tetragonal BiAuSr (I41md, tetragonal) by r2SCAN meta-GGA => formation energy -0.76 eV/atom
tetragonal Cr5W4Nb (P4/mmm, tetragonal) by r2SCAN meta-GGA => bulk modulus 279 GPa
FeCo6Ga3 (P21/m) by MACE-MPA-0 (machine-learned potential) => formation energy -0.15 eV/atom
orthorhombic ordered Rb2Al2.5In0.5 (Imm2, orthorhombic) by HSE06 hybrid DFT => computed band gap 0.33 eV
monoclinic C3H9ClSi (P21/m, monoclinic), pressure: 0.5 GPa by rVV10 => electron effective mass 0.53 m_e
cubic YbKBr3 (Pm-3m, cubic) by HSE06 hybrid DFT (remark: 4f levels left out) => computed smallest direct gap 5.362 eV, shear modulus (Hill average) 11.63 GPa, Young's modulus (Hill average) 29.81 GPa, elastic constant C11 53.13 GPa, elastic constant C12 7.55 GPa, elastic constant C44 7.15 GPa
BaAg2SiSe2Te2 (Fmm2), +3% uniaxial strain along [001] by DFT (PBEsol) => volume 28.3 Å³/atom
trigonal Co2Al3Ru (P3m1, trigonal) by mTASK => magnetic moment 0.80 μB/atom
orthorhombic InTi5 (Cmmm, orthorhombic) by vdW-DF-C09 => density of states within about 0.2 eV of the Fermi level 1.329 states/eV per atom
monoclinic V7NbB8 (C2, monoclinic), biaxially strained by +3% in the (001) plane, cell otherwise fixed by HSE06 hybrid DFT => computed band gap 0.00 eV
tetragonal Bi2SmO4Cl (P4/mmm, tetragonal) by r2SCAN meta-GGA (remark: doubtful: the cell isn't fully relaxed) => formation energy -2.10 eV/atom
CsHg2GaTe4 (I222) by TM => hole mass (harmonic mean over directions) 0.739 m_e
hexagonal AgY2 (P-62m, hexagonal), pressure: 4 GPa by r2SCAN meta-GGA => density of states within about 0.2 eV of the Fermi level 0.607 states/eV per atom
monoclinic InMnY (C2/m, monoclinic) by r2SCAN meta-GGA => bulk modulus 82 GPa
NaAg2AlF6 (Fm-3m) by PET-MAD-S 1.6 (machine-learned potential) => volume 12.3 Å³/atom
hexagonal PtCo6Ir (P-6m2, hexagonal) by r²SCAN+rVV10 => magnetic moment 1.57 μB/atom